Simulation summary

DD-RSH-CAM gives Fe_{Ge} in cristobalite-like GeSe₂ in I-42d (remark: this method missed its lab check on levels) a zero-phonon line energy E_ZPL for capture of a hole by the defect with charge -2 of 1.93 eV, a relaxation energy E_rel (hole capture, initial charge -2) of 0.25 eV, a ⟨ħω⟩ (h⁺ capture, initial q = -2) of 30 meV, a lower bound on the Huang–Rhys factor S for hole capture in charge state -2 of 8.4, a classical activation barrier to radiationless hole capture at a centre of charge -2 of 2.78 eV and a PL peak position for radiative hole capture by the -2 charge state of 1.68 eV.
HSE06 ΔSCF on r2SCAN geometries gives an In atom (with a share of the trapped electrons; neighbours O at 2.09, 2.16, 2.18 and 2.19 Å; nearest metal Ga at 2.88 Å; 1.9 Å from the defect) at an O vacancy (charge 0; the missing O was bonded to 2 In, 1 Ga and 1 Zn; nearest metals Ga at 1.6 Å, In at 1.9 Å, Zn at 2.0 Å, In at 2.3 Å and In at 3.6 Å) in amorphous InGaZnO₄ generated with a cooling rate of 270 K/ps (remark: not checked against measurements; a learned potential made the glass) an In 3d BE shift vs. mean In BE of the defect-free film of -0.21 eV.
detailed balance with unit sticking on r2SCAN+rVV10//rev-vdW-DF2 predicts that CH₃CH₂NHCH₃_ads on ruthenium (0001) (remark: the same calculation in rev-vdW-DF2 missed its lab check on binding energies) has a desorption rate constant at 200 °C, log10(k/s⁻¹) of 0.7, a desorption rate constant at 300 °C, log10(k/s⁻¹) of 3.6 and a desorption rate constant at 400 °C, log10(k/s⁻¹) of 5.5.
RPBE//r2SCAN+rVV10 gives the ligand transfer O* + NbF5 → O-NbF4* + F*, which hands F to a top Si atom (originally bonded to 4 O) on amorphous SiO₂ (1.4 free OH per nm²) (cell area 1.45 nm²) (remark: not checked against measurements; one patch of a glass that a learned potential made; the site is in a strained three-membered ring; the surface is metastable, as it has a lower form) an adsorption energy of the reactant in the initial state, negative when bound of 0.41 eV, a reaction energy with the separated reactants as the zero of energy of -0.04 eV and a product energy relative to the isolated reactants, at the most favourable site found of -1.14 eV.
HISS gives Bi_{Hf} in monoclinic HfO₂ in P2₁/c (total spin moment of 0 μB in the +1 charge state and 1 μB in the 0 charge state) (remark: one charge is never the lowest (negative U); this method missed its lab check) a (+/0) thermodynamic transition level above the valence band edge of 2.73 eV and a (+/0) thermodynamic transition level below the conduction band edge of 3.85 eV.
r2SCAN+rVV10 predicts that SiH₃(NiPr₂)/Mo(110), clean surface (coverage 0.89 per nm², reacted: split into SiC6H16N (on Mo) and H (on Mo), 1 Si-H bond opened) (remark: this method missed its lab check; other products may be lower) has a ΔE_ads, reactive, from the gas phase (exothermic < 0) of -3.79 eV.
r2SCAN molecular dynamics gives a recoil event initiated on the carbon sublattice of C in Fd-3m (E_PKA = 32.6 eV, single run, coordination 4 C, 184-atom box, 0 K, recoil angle ≈3° to [100] and 52° to a PKA-to-neighbor bond vector, impact parameter b = 0.2 Å for C 3.5 Å ahead) a kinetic energy of the primary knock-on atom at 23.96 fs of 0.00 eV, a kinetic energy of the primary knock-on atom at 37.95 fs of 0.59 eV, a kinetic energy of the primary knock-on atom at 53.38 fs of 0.58 eV, a kinetic energy of the primary knock-on atom at 80.5 fs of 0.05 eV and a kinetic energy of the primary knock-on atom at 121.67 fs of 0.18 eV.
HISS predicts that interstitial N in diamond cubic Si in Fd-3m (net spin 1 μB at charge 0 and 0 μB at charge -1, in a metastable form at charge 0) (remark: such values missed their lab check) has a Franck–Condon shift d_FC in charge state 0, from the geometry of charge state -1 of 0.17 eV, a Huang–Rhys factor in charge state 0, starting from the geometry of charge state -1 of 6.4, a ħω_eff, charge state q = 0, along the 0/-1 configuration coordinate of 26 meV, a Franck–Condon shift d_FC in charge state -1, from the geometry of charge state 0 of 0.17 eV, a Huang–Rhys factor in charge state -1, starting from the geometry of charge state 0 of 8.0 and a ħω_eff, charge state q = -1, along the 0/-1 configuration coordinate of 21 meV.
optB86b-vdW predicts that a 4-layer stack of BN in Ab Bc Ca Ab stacking (stacking sequence read from the bottom up, capital letters denote anions) (remark: not checked against measurements) has a theoretical band gap of 4.03 eV.
ωB97M-V/SMD//B3LYP-D4 with no outer waters predicts that [In(C₄H₃O₄)(OH)(H₂O)₄]⁺ dissolved in water (octahedral, singlet, ligand bound by 1 carboxyl O, protonated at carboxyl O; ligand, in any protonation state: maleate) has an intrinsic atomic orbital partial charge on indium of 1.62 e, an intrinsic atomic orbital charge on the maleate ligand of -0.55 e, a mean net charge per inner-sphere water molecule in the intrinsic atomic orbital basis of 0.13 e, a q_IAO(OH ligand) of -0.60 e and a highest IAO charge on any H atom of 0.440 e.
r2SCAN+rVV10 predicts that Sc in place of Al paired with O in place of N at the 180° domain wall on (10-10) in wurtzite AlN (the zigzag inversion boundary IDB*, charge +1, defect at (0.333, 0.667, 0) and (-0.333, 0.333, 0) of the non-polar parent's cell, one defect per 93 Å² of wall, wall moving held flat) (remark: not checked against measurements; uncorrected for its images' field, which can attract the wall) has an E_a for domain-wall motion past the defect (overall, easy direction) of 3.316 eV and a largest overall uphill energy for the domain wall to get past the defect, harder of the two directions of 3.352 eV.
r2SCAN on r2SCAN+rVV10 geometries gives an O atom (bonded to C and Hf, and to W of the surface; one of 3 alike) of intact adsorbed Hf(OMe)4 on clean W(110) (adsorbed at an areal density of 0.88/nm²) a ground-state Bader charge of O of -1.23 e, a final-state Bader charge of O, including the core-hole charge of -0.76 e, an adsorbate's uptake of Bader electrons in response to core ionisation (overstates the charge transfer) of 0.56 and a full span of initial-state O 1s XPS shifts within the set of like atoms (highest − lowest) of 0.18 eV.
r²SCAN predicts that Ru_{Zr} in monoclinic ZrO₂ in P2₁/c (total spin moment of 0 μB in the -2 charge state and 1 μB in the -3 charge state) (remark: a lower electronic state was found; one charge is never the lowest (negative U); one vibration describes it poorly; one charge would lose its carrier to a band; from an extrapolated curve; such values missed their lab check) has a Huang–Rhys factor in charge state -3, starting from the geometry of charge state -2 of 77.